DFT results

edgarbaileyite (Hg₆Si₂O₇), Bi_{Si} defect, 1 out of 4; SevenNet-0 (machine-learned potential); ΔE_sub: 6.38 eV
HfZr₃N₄ (Pm3̄m), B_{N} defect (next to 6 Zr), 1 out of 16; MACE-MPA-0 (machine-learned potential); ΔE_sub: 1.45 eV
cubic perovskite SrSiO₃, Sb_{Si} defect, 1 out of 8; WC (remark: doubtful: it includes the strain energy of another functional's geometry); ΔE_sub: 5.95 eV
W₂AlSi₃ (P4mm), Sn_{Si} defect (next to 4 Al, 1 Si and 5 W), 1 out of 12; LAK (remark: doubtful: it includes the strain energy of another functional's geometry); ΔE_sub: 1.96 eV